Computed values

## ZrSi2 in Cmcm, rhenium diffusing by the vacancy mechanism, on Zr's site, paired with a Zr vacancy, axes c < a < b
PBEsol on r2SCAN geometries results
remark: not checked against measurements; an upper bound; activation energies built on it missed their lab check
activation energy for migration in the [100] direction: 4.26 eV
upper limit of the migration energy within the (010) plane: 4.63 eV
highest saddle-point energy for solute jumps, relative to the most stable solute–vacancy pair: 3.70 eV

## reactant complex of the gas-phase addition Mo((CH3)3CN)2(N(CH3)2)2 + CH3OH → Mo((CH3)3CNH)((CH3)3CN)(N(CH3)2)2(CH3O), multiplicity: singlet
ωB97X-D3(BJ) results
S − S(separated reactants) at 298 K and 1 bar: -162.1 J/(mol K)
sum of Hirshfeld atomic charges Σq over the fragment from reactant 1: 0.05 e

## the reaction chd* → cyclo[CH2CHCHCHCHCH]* + H* on Ir(111) precovered with 1.9 (MeCp) per nm², 1.61 nm² cell, chd: 1,3-cyclohexadiene
rev-vdW-DF2 results
remark: this method missed its lab check on clean surfaces' barriers
activation energy (E_a) relative to the adsorbed reactant state: 0.64 eV

## diamond (C), pair made of beryllium at a substitutional site and germanium at a substitutional site, lowest-energy structure taken separately for each charge
r²SCAN results
defect relaxation volume in charge state -1 at E_F = E_VBM: 13.4 Å³
relaxation volume at charge -1, Fermi level at the bottom of the conduction band: 12.5 Å³
sensitivity of the defect formation energy to biaxial tensile strain in the (001) plane, charge state -1, electron chemical potential at the VBM: -671 meV/%
strain sensitivity of the defect formation energy under [110] uniaxial tensile stress, signed minimum over orientations (q = -1, Fermi level at VBM): -400 meV/%
strain coefficient of the formation energy (tension positive) for uniaxial loading along [110] with free lateral relaxation, most positive over orientations, charge -1, Fermi level at E_V: -262 meV/%

## diamond cubic Si, pair made of germanium at a substitutional site and a nitrogen interstitial, spin-polarized, total moment 1 μB at charge state 0 and 0 μB at charge state -1, not the lowest-energy structure but a metastable one at charge state -1
r²SCAN results
remark: one charge would lose its carrier to a band; this method missed its lab check
(0/-) acceptor level above the valence band: 0.78 eV
(0/-) acceptor level below the conduction band: -0.01 eV

## Y diffusion along the Rh(111)/Ti-terminated TiN(111) coincidence interface, 16:13 supercell match, relative rotation 13.9°, with the strain (-0.4% and -0.4%) applied to TiN
GGA-PBEsol results
remark: the same calculation in r2SCAN missed its lab check; an idealized interface
ΔE_seg (reference: most stable solute site in bulk Rh, negative = segregation favored): -0.29 eV

## alpha-Al2O3 in R-3c, pair made of aluminum-site calcium and aluminum-site silicon, charge +1, spin 1/2, about C1 symmetry, nucleus: Ca with 6 O at 2.06 to 2.36 Å, part of the defect, 4.07 Å from the atom with the most spin
HSE results
remark: the isotropic part lacks core polarization
isotropic ⁴³Ca hyperfine coupling a: -12.1 MHz
anisotropic ⁴³Ca hyperfine constant b (A∥ = a + 2b): -3.48 MHz

## initially bare Mo(100), then modified (added S: 10.1 per nm²), recoil ejection of Mo from the surface, kick along the outward normal to the Mo atom, which has 9 Mo-Mo and 4 Mo-S bonds to the surface and lies 1.56 Å below the highest atom, 0.79 nm² cell at 0 K
r2SCAN molecular dynamics results
remark: this method missed its lab check on differences between elements' cohesive energies; it probably has to squeeze past another atom
E_th for recoil ejection: 10.8 eV
E_th(recoil)/E_removal(frozen atoms): 1.48

## capacitor at V = 0 (film: wurtzite Al0.67Sc0.33N (0001), both electrodes: TiN (111) with Ti termination), 8 cation planes thick, ordered alloy with zigzag chains of the rarer cation, rock-salt TiN strained to fit the film, single domain, with 1/3 O added for each outermost cation at its top interface, at the bottom electrode
PBEsol with a finer k-mesh on r2SCAN+rVV10 geometries results
remark: the same calculation in r2SCAN+rVV10 missed its lab check; the electrode is strained by up to 5.6%; an interface reacted; sensitive to spin; carriers spilled into the film in r2SCAN+rVV10, so barriers and fields reflect a pinned band edge, not the interface; includes any change in the interface's bonding
electron barrier with polarization pointing away from the electrode minus that with it pointing toward the electrode: -1.08 eV

## amorphous In-Ga-Zn oxide (In:Ga:Zn = 3:1:1), Ga atom (bonded to 4 O; 3.20 Å from the defect) at interstitial H (charge -1; as H on metal; nearest metals In at 1.9 Å, In at 1.9 Å, Ga at 3.2 Å, Ga at 3.3 Å and Ga at 3.3 Å)
HSE06 on r2SCAN geometries results
remark: such values missed their lab check; a learned potential made the glass; usually not the lowest form at this charge
⁷¹Ga quadrupolar coupling constant C_Q: -19.5 MHz

## a Si vacancy near the interface of SiO2 on Si(111), 3.8 Å into the Si from interface 2, at a site bonded to 4 Si
HSE results
remark: one site in one model; one charge is only metastable; a nearby site is lower; a lower state of another sort isn't counted; includes a wider rearrangement of the stack; the defect moves or rebonds away from this site; this method missed its lab check; includes rebonding
E − E_v of Si for the vertical +1 → 0 transition: 0.21 eV
reorganization energy in the final charge state, q = +1 → 0: 0.55 eV
mass-weighted displacement ΔQ between charge states +1 and 0: 12.9 amu^½ Å

## 4H-SiC in P63mc, pair made of silicon-site arsenic and carbon-site phosphorus, hk pair with h on the C sublattice and k on the Si sublattice, net magnetic moment 1 μB when the charge is +1 and 0 μB when it is 0
DD-r2SCAN results
remark: one charge is never the lowest (negative U); the same atoms are lower as another defect; such values missed their lab check
PL FWHM (0 K, hole capture, initial charge 0): 0.42 eV

## TiSi2 in Cmcm, calcium diffusing by the vacancy mechanism, replacing silicon, paired with a silicon vacancy, with a < c < b
PBEsol on r2SCAN geometries results
remark: the same calculation in r2SCAN missed its lab check
extrinsic diffusion activation energy (fixed vacancy concentration): 0.41 eV

## CO adsorbed on GaN(10-10), with one OH on each top Ga and one H on each top N, coverage 1.01 per nm², reacted: CHO2 (with OH from the surface, on Ga)
rev-vdW-DF2//r2SCAN+rVV10 results
remark: not checked against measurements; other products may be lower
energy of reactive adsorption from the gas phase, negative for exothermic adsorption: -0.36 eV

## rock-salt MgO, magnesium-site zirconium, total magnetic moment 0 μB for q = +2 and 1 μB for q = +1
HSE results
remark: the carrier changes its orbital on the way; such barriers missed their lab check, and real ones can be far lower
ΔE_b for e⁻ capture (Marcus), initial charge state +2: 0.02 eV

## amorphous In-Zn oxide (In:Zn = 1:1), In atom (bonded to 5 O; 3.76 Å from the defect) at an O vacancy (charge 0; the missing O was bonded to 1 In and 3 Zn; nearest metals In at 1.5 Å, Zn at 1.9 Å, Zn at 2.2 Å, Zn at 2.9 Å and Zn at 3.3 Å)
r²SCAN results
remark: such values missed their lab check, which had only other elements; a learned potential made the glass
¹¹⁵In nuclear quadrupole coupling constant (C_Q): 173 MHz
asymmetry parameter of the nuclear quadrupole interaction: 0.83

## the aqueous cleavage of the Si-O bond of SiF2-O in the ring SiF2O(SiH2O) (a cluster model of strained SiO2) by H3PO4, 3 further explicit waters, etchant at 1 mol/L, associative path
LC-ωPBE-D3(BJ)/SMD//B3LYP-D4 results
remark: this method missed its lab check; the change with temperature is unreliable
common logarithm of the transition-state theory (TST) rate per bond per second in 1 molar etchant at 80 °C: 6.0
common logarithm of the transition-state theory (TST) rate per bond per second in 1 molar etchant at 160 °C: 5.6

## hydrogenated amorphous silicon carbide (SiC:H) with 42% H (modelled as Si40C44H60), reaction Si-CH3 + H2S → Si-SH + CH4 of one molecule with one Si-CH3 bond, at one 1.89 Å bond picked as typical, with the attacked Si bonded to 4 C, and the leaving C to 3 H and 1 Si at angles of 111°, 111° and 112° to the bond
r2SCAN+rVV10 results
remark: not checked against measurements; the glass is a bond-switching model
energy of the pre-reaction complex relative to the gas-phase molecule and the bare glass: 0.83 eV

## WOF4 adsorbate on a tetragonal WSi2(112) slab with Si termination and a pre-existing I adlayer of 5.6 atoms nm⁻², slab cell with a surface area of 1.24 nm²
optB88-vdW//rev-vdW-DF2 results
remark: the same calculation in rev-vdW-DF2 missed its lab check on clean surfaces; the surface itself rearranges; the layer has a lower arrangement that the search missed; may include a further rebuilding of the surface; it binds differently on the clean surface
change in adsorption energy relative to the clean surface (positive = weaker binding): 0.13 eV

## In-Ga-Zn oxide (amorphous, 2:1:2 metal atomic ratio), Ga atom (neighbours O at 1.83, 1.94 and 1.95 Å; H at 1.55 Å; nearest metal Ga at 3.09 Å; 1.55 Å from the defect) at interstitial H (charge -1; as H on metal; nearest metals Ga at 1.6 Å, Ga at 1.9 Å, Zn at 3.1 Å, In at 3.1 Å and Ga at 3.4 Å)
r²SCAN results
remark: such values missed their lab check; a learned potential made the glass; usually not the lowest form at this charge; includes a lasting rearrangement of the glass
⁷¹Ga quadrupolar coupling constant C_Q: 22.7 MHz
asymmetry parameter of the nuclear quadrupole interaction: 0.89

## amorphous SiO2 on amorphous InGaZnO4 (model 2), Si atom (bonded to 3 O at 1.62 Å and 1 N at 1.67 Å; bonded to the added N; 3.2 Å into the amorphous SiO2 from the interface) at an O vacancy with added N (charge -1; 1.7 Å into the amorphous SiO2 from the interface) in a stack
HSE06 ΔSCF results
remark: atoms' shifts narrowly missed their lab check; one small model of the interface; the frozen core made Si's shifts 12% too large in test molecules
ΔBE(Si 2p) vs. the interior mean of defect-free amorphous SiO2: -1.36 eV

## reaction CH4* → CH3* + H* on Ru/Si-terminated CsCl-type RuSi(110) precovered with 8.2 CH3 per nm², slab cell with a surface area of 0.97 nm²
RPBE//rev-vdW-DF2 results
remark: the surface itself rearranges; the layer rearranges into a higher form than its reference, and a lower one may exist; the barrier may be too high, as the path starts above the reactants' lowest state
reverse activation barrier from the separately adsorbed products: 0.47 eV

## (21-31) twin boundary in titanium with the hexagonal close-packed structure
GGA-PBEsol results
remark: not checked against measurements; may depend on the cell's size; the boundary is a wide layer
W_sep: 3.86 J/m^2

## ceria (CeO2) in Fm-3m, Li on Ce's site
r2SCAN with HSE06 band edges results
remark: a further charge may be stable
most positive stable charge state: 1 e
lowest charge state that is stable: -3 e

## SiH3(NiPr2) on the fluorinated rutile SnO2(110) surface carrying 4.7 terminal and 4.7 bridging F atoms per nm², intact molecule, surface coverage 0.78 nm^-2
r2SCAN+rVV10 results
remark: the gap nearly closes, so it's sensitive to the cell and method; at best metastable, as a reacted form is lower in r2SCAN+rVV10
length of the shortest adsorbate-to-surface Si-F bond: 1.98 Å
largest change in d(Si–N) from the free to the adsorbed molecule: 0.198 Å
largest change in d(Si–H) from the free to the adsorbed molecule: -0.019 Å
largest change in d(C–N) from the free to the adsorbed molecule: -0.016 Å

## In-Ga-Zn oxide (amorphous, 1:3:6 metal atomic ratio), O atom (bonded to 2 Ga and 1 Zn; 2.75 Å from the defect) at an O vacancy (charge 0; the missing O was bonded to 1 In, 1 Ga and 2 Zn; nearest metals In at 1.6 Å, Ga at 1.9 Å, Zn at 2.1 Å, Zn at 2.1 Å and Zn at 3.5 Å)
r²SCAN results
remark: such values missed their lab check; a learned potential made the glass
¹⁷O quadrupole coupling C_Q (eQV_zz/h): 5.03 MHz
asymmetry parameter of the nuclear quadrupole interaction: 0.26

## adsorbed HI on Ru(0001) bearing 1.3 preadsorbed 1,5-cyclooctadiene (cod) molecules per nm², 1.59 nm² cell, cod: 1,5-cyclooctadiene
rev-vdW-DF2 results
remark: this method missed its lab check on clean surfaces
chemisorption or physisorption energy (negative if bound): -0.75 eV

## reactant complex of the gas-phase abstraction Ru(acac)2(CO)2 + OH → Ru(CH3C(O)CHC(CH2)O)(acac)(CO)2 + H2O, doublet; acac: acetylacetonate
PW6B95-D3(BJ)//ωB97X-D3(BJ) results
remark: not checked against measurements
enthalpy change from the free reactants at 298 K: -43.4 kJ/mol

## TaN in Fm-3m, unsupported 0.64-nm-thick nanosheet with (111) faces, made, 5 atomic planes, both outermost planes Ta, [1-21] transport at 300 K
RPBE on rescaled r2SCAN geometries results
remark: not checked against measurements
width-normalized ballistic conductance: 5.89 G₀/nm
ballistic conductance per unit cross-sectional area: 0.712 ×10¹⁵ S/m²
ballistic G/A as a fraction of the bulk value: 0.438
(σ/τ)/(σ/τ)_bulk at equal constant τ: 0.202

## adsorbate-free Al(111) surface, ordered monolayer of the phosphonic acid C12H11O3P (R-PO(OH)2 → RPO3H* + ½ H2, R = biphenyl-4-yl), coverage 4.15 molecules nm⁻², 2 per surface cell
BEEF-vdW on rev-vdW-DF2 geometries results
remark: this kind of calculation missed its lab check; such changes were mostly too negative; a thicker slab binds a little more weakly; a proton has passed between the heads, so the equation gives their average form
overlayer-induced change in work function ΔW: -1.74 eV

## N on O's site in amorphous Ga-Zn oxide (Ga:Zn = 1:2), mean over 3 sites with 4 Zn around the replaced O
HSE results
remark: a learned potential made the glass; not checked against measurements, and a related check on crystals missed
ΔE for filling V_O with ½N2 (q = 0 → -1, E_F = E_CBM, negative if favorable): 0.17 eV
ΔE for filling V_O with ½N2 (q = +2 → -1, E_F = E_CBM, negative if favorable): -0.55 eV

## vitreous GeSe2, reaction Ge-Se + HCl → Ge-Cl + H-Se of one molecule with one Ge-Se bond, for cleavage of one 2.44 Å bond selected for a low transition-state energy, where the attacked Ge has 2 Se neighbors and the departing Se has 2 Ge neighbors, with an Ge–Se–Ge angle of 94°
PBE0-D3(BJ) on r2SCAN+rVV10 geometries results
remark: a learned potential made the glass; the attacked bond doesn't fully break
calculated gamma-point energy gap of the simulation cell at the TS geometry: 2.33 eV
calculated Γ-point band gap of the product supercell: 2.51 eV